DFT results

optPBE-vdW predicts that Ga8Si3GeO4 (space group C2) (+3% biaxial strain in the (100) plane) has a density of states within about 0.4 eV of the Fermi level of 0.105 states/eV per atom.